Compound & Method & Remark & Specific heat capacity in the harmonic approximation at 100 K [J g⁻¹ K⁻¹] & Specific heat capacity in the harmonic approximation at 150 K [J g⁻¹ K⁻¹] & Specific heat capacity in the harmonic approximation at 200 K [J g⁻¹ K⁻¹] & Specific heat capacity in the harmonic approximation at 250 K [J g⁻¹ K⁻¹] & Specific heat capacity in the harmonic approximation at 300 K [J g⁻¹ K⁻¹] & Specific heat capacity in the harmonic approximation at 400 K [J g⁻¹ K⁻¹] \\
\hline
Si–Al–Mg–O glass (18.4 at.% Si, 12.8 at.% Al, 6.4 at.% Mg and 62.4 at.% O) & r2SCAN+rVV10 & a learned potential made the glass & 0.261 & 0.426 & 0.565 & 0.680 & 0.774 & 0.911 \\